Calculated properties

Task: estimate the scalar-relativistic r2SCAN result for the isolated neutral Ar–Lu diatomic system (minimum-energy electronic state among those found).
Answer: energy of the HOMO with the atoms 1.3 Å apart -2.91 eV, energy of the HOMO with the atoms 1.4 Å apart -2.56 eV, energy of the HOMO with the atoms 1.5 Å apart -2.38 eV, energy of the HOMO with the atoms 1.6 Å apart -2.30 eV, energy of the HOMO with the atoms 1.8 Å apart -2.27 eV and energy of the HOMO with the atoms 2 Å apart -2.30 eV

Q: What does HSE06 (partly with r2SCAN force constants) + T-matrix and Boltzmann transport give for Ba on Ga's site in wurtzite GaN (space group P63mc) (charge -1, no free-carrier scattering, 1e20 defects/cm³) (remark: the same calculation in r2SCAN missed its lab check on dopants that give free carriers; the defect's scattering is probably a little low; from a small supercell, whose images affect the defect strongly)?
A: The mean defect scattering rate of 1 THz phonons is 0.48 ns⁻¹, the mean defect scattering rate of 1.5 THz phonons is 4.6 ns⁻¹, the mean defect scattering rate of 2 THz phonons is 77 ns⁻¹, the mean defect scattering rate of 3 THz phonons is 90 ns⁻¹, the mean defect scattering rate of 4 THz phonons is 71 ns⁻¹ and the mean defect scattering rate of 6 THz phonons is 63 ns⁻¹.

Task: estimate the rev-vdW-DF2 result for the dissociation of adsorbed AlHI into adsorbed AlH and I on the Al/Co-terminated CoAl(110) surface (remark: this method puts whole depositions too far uphill).
Answer: reaction energy with each species adsorbed separately -0.07 eV

Task: estimate the transition-state theory on r2SCAN+rVV10 result for the reaction Cl* + H* → HCl(g) (recombinative desorption) at neighbouring atoms of two dimers in one row (Si-Cl and Sn-H) on Si(001)-(2×1):H surface, apart from the reacting sites (2.36 nm² supercell) (remark: this method missed its lab check on barriers; the products lie above the transition state; the saddle may be that of another motion).
Answer: log k (base 10, s⁻¹), 400 °C -2.5, log k (base 10, s⁻¹), 600 °C 1.4, log k (base 10, s⁻¹), 800 °C 3.9 and log k (base 10, s⁻¹), 1000 °C 5.6

Q: What does r2SCAN+rVV10//rev-vdW-DF2 give for CO/Rh(111) (remark: the same calculation in rev-vdW-DF2 missed its lab check; the slab's lower magnetic state isn't used)?
A: The adsorption energy E_ads (negative = bound) is -2.30 eV and the formation energy relative to CH4(g), H2O(g) and H2(g) is 0.77 eV.

Task: estimate the r2SCAN with HSE06 band edges result for C-site W in 4H-SiC (Wyckoff site 2b, coordination number 4 with Si ligands, mean distance 1.88 Å, optimal growth conditions for this dopant, elemental-referenced chemical potentials -0.15 eV (W) and -0.2 eV (C)) (remark: not converged with the cell's size; not checked against measurements).
Answer: formation energy in the +2 charge state with the Fermi level at the valence band maximum 6.23 eV, formation energy in the +1 charge state with the Fermi level at the valence band maximum 7.54 eV, formation energy in the 0 charge state with the Fermi level at the valence band maximum 9.41 eV, formation energy in the -1 charge state with the Fermi level at the valence band maximum 12.40 eV, formation energy in the -2 charge state with the Fermi level at the valence band maximum 15.72 eV and defect formation energy E^f for a mid-gap Fermi level 9.11 eV

Q: What does r2SCAN+rVV10 with HSE06 band edges give for Cu in an interstitial position in InSb-I (remark: a lower state may be missing; this method missed its lab check)?
A: The most positive stable charge state is 1 e and the lowest stable charge state q is 0.00 e.

Task: estimate the DFT (LDA) result for a 4-layer stack of MoS2 in AbA BcB CbC AcA stacking (sites lettered from the bottom, anions in capitals) (remark: not checked against measurements).
Answer: mean electrostatic potential at the atomic positions in layer 2 referenced to that in layer 1 (bottom layer counted first) -68.8 mV, mean electrostatic potential at the atomic positions in layer 3 referenced to that in layer 2 (bottom layer counted first) 0.0 mV and mean electrostatic potential at the atomic positions in layer 4 referenced to that in layer 3 (bottom layer counted first) 68.8 mV

Task: estimate the DFT (r2SCAN) result for Sn interstitial migration in cuprite Cu2O (path: the lowest for long-range travel, charge +2) (remark: a rival form or path lies close; not checked against measurements).
Answer: volume of migration, defined as +∂Em/∂p -9.6 Å^3, minimum ∂Em/∂ε_biax over orientations, (001) plane, tensile strain positive -58 meV/%, dE_m/dε for in-plane biaxial strain, (001) plane (ε > 0 in tension, max. over orientations) 64 meV/%, min. dE_m/dε over orientations (uniaxial stress ∥ [110], tensile ε > 0) -65 meV/% and maximum strain derivative of the migration barrier over orientations, uniaxial stress along [110] (tensile strain positive) 41 meV/%

Q: What does PBE0-D3(BJ) give for gaseous SiCl2(NHMe2)?
A: The dipole moment μ is 6.05 D, the ε_HOMO is -6.31 eV, the theoretical frontier orbital energy gap is 5.69 eV, the zero point energy is 261.1 kJ mol⁻¹, the standard absolute molar entropy, 298 K is 384 J/(mol K) and the harmonic wavenumber of the most intense infrared absorption is 445 cm-1.

Task: estimate the RPBE+D4 result for sulfur at the coincidence interface joining Ir(111) to a graphene bilayer (a single solute atom per 0.83 nm², 13:16 in-plane cell ratio, misoriented by 13.9°, graphene strained -0.5%/-0.5%) (remark: the same calculation in r2SCAN missed its lab check; an idealized interface, with no sites tried inside the graphene).
Answer: Δ(2γ_int) per solute atom in the Rice-Wang model, solute on the Ir fracture surface (negative = embrittling) -1.41 eV

Q: What does LAK on r2SCAN geometries give for an In atom (neighbours O at 2.13, 2.13, 2.20, 2.24, 2.25 and 2.26 Å; nearest metal Zn at 2.92 Å; 3.12 Å from the defect) at interstitial H (charge 0; as H on metal; nearest metals In at 2.4 Å, Zn at 2.7 Å, Zn at 2.8 Å, Zn at 3.0 Å and In at 3.1 Å) in a-In–Ga–Zn–O with cation ratio In:Ga:Zn = 3:1:2 (remark: a learned potential made the glass; the structure isn't a minimum in HSE06; this form is never the stable one in HSE06)?
A: The integrated s spin density within the atom's PAW sphere is -0.001 electrons, the p component of the local spin magnetization in the PAW sphere is -0.002 electrons and the spin-up minus spin-down d occupation in the atom's PAW sphere is 0.000 electrons.

Task: estimate the hybrid DFT (HSE06) result for Hf-site Ti in monoclinic HfO2 (charge +1, spin 1/2, about C1 symmetry, nucleus: O with 1 Ti at 2.07 Å and 2 Hf at 2.23 to 2.27 Å, with the most spin).
Answer: isotropic ¹⁷O hyperfine constant A_iso -48.7 MHz, ¹⁷O anisotropic hfi parameter (A∥ − a)/2 -122 MHz, CQ(¹⁷O) -13.8 MHz, quadrupole asymmetry parameter 0.26, Voronoi spin population of the atom 0.826 electrons and PAW-sphere s spin population of the atom 0.012 electrons

Task: estimate the LAK on r2SCAN geometries result for an O atom (bonded to 2 In and 2 Ga; 3.42 Å from the defect) at interstitial H (charge -1; as H on metal; nearest metals Zn at 1.6 Å, In at 1.8 Å, Zn at 3.0 Å, Ga at 3.2 Å and In at 3.3 Å) in a-InGaZnO4 (cooling rate 270 K/ps) (remark: such values missed their lab check; a learned potential made the glass; usually not the lowest form at this charge; includes a lasting rearrangement of the glass).
Answer: ¹⁷O quadrupolar coupling constant C_Q -2.89 MHz

Task: estimate the PW6B95-D3(BJ)//ωB97X-D3(BJ) result for the gas-phase oxidative addition IrCl(CO)3 + NH3 → IrH(NH2)Cl(CO)3 (remark: the same calculation in ωB97M-V missed its lab check on transition metals' reaction enthalpies).
Answer: ΔHr(T = 298 K) 73.3 kJ mol⁻¹

Task: estimate the LC-ωPBE-D3(BJ)/SMD//B3LYP-D4 result for H3O⁺-promoted acid hydrolysis of the Si-F bond of the halogen-etched Si model cluster Si(SiH3)3-F in water (extra explicit H2O: 3, etchant: 1 mol/L, pathway: direct, no adduct) (remark: this method missed its lab check; the change with temperature is unreliable; a structure keeps a stray imaginary mode; rough, as its top isn't a saddle; probably too high, as the hydronium must stay beside the bond).
Answer: log10 of the pseudo-first-order Eyring rate constant per bond in s⁻¹ at 80 °C and 1 mol/L etchant -1.6 and log10 of the pseudo-first-order Eyring rate constant per bond in s⁻¹ at 160 °C and 1 mol/L etchant -0.6